DFT results

CuAgCdSiSe2Te2 (Aem2) by PET-OMat-S+D3(BJ) (machine-learned potential) → energy of formation -0.19 eV/atom
orthorhombic PbGe10C3 (Imm2) by r2SCAN → energy of formation 0.69 eV/atom
ZrPt4Au4 (I4/mmm) by PET-OMat-S (machine-learned potential) → energy of formation -0.34 eV/atom
tetragonal ScCrFe2C (P4/mmm) by HSE06 (remark: doubtful: it includes the strain energy of another functional's geometry) → energy of formation 0.21 eV/atom